a-Ga-Zn-O (cation ratio Ga:Zn = 1:2), Ga atom (bonded to 4 O; 3.24 Å from the defect) at interstitial H (charge -1; as H on metal; nearest metals Zn at 1.6 Å, Zn at 2.0 Å, Zn at 2.4 Å, Ga at 2.5 Å and Ga at 2.9 Å) / LAK on r2SCAN geometries (remark: such values missed their lab check; a learned potential made the glass; usually not the lowest form at this charge; includes a lasting rearrangement of the glass; the sign means little, as η is near 1) / quadrupole coupling C_Q of ⁷¹Ga: 13.0 MHz
H_i defect in amorphous In-Hf oxide, cation ratio In:Hf = 5:1, 155-atom supercell, sample 2, EF at the CBM, referenced to ½H2 / r²SCAN (remark: a learned potential made the glass; the activation energy is too high, to judge by measurements on In-Ga-Zn oxides) / lowest formation energy plus long-range migration barrier (charge +1): 0.14 eV